Calculations on the reaction O-Hf(C5H5)(NMe2)2* + MeOH → O-Hf(C5H5)(NMe2)(OMe)* + HNMe2 (co-reactant's ligand exchange; following O-H* + HfCp(NMe2)3 → O-Hf(C5H5)(NMe2)2* + HNMe2; the grafted Hf is bonded to one O of the surface) on SiO2(101) surface (α-cristobalite) bearing 4.9 OH/nm² as single silanols (1.63 nm² supercell) with transition-state theory on r²SCAN+rVV10 (remark: this method missed its lab check on barriers; a higher saddle may lie on the way; a lower path may exist) yield a log10 k_ads→TS (k in s⁻¹) at 400 °C of 9.4.